Simulation summary

Compound & Space group & System & Method & Result \\
\hline
tetragonal Ti3Mo5 & P4/mmm & (110) in-plane biaxial strain of -2.4% & EAM (force field) & energy relative to the unstrained cell 21.93 meV/atom; mean in-plane stress, positive in tension -9.533 GPa \\
tetragonal NbCrIr6 & P4/mmm & - & SevenNet-l3i5 (machine-learned potential) & formation energy -0.41 eV/atom \\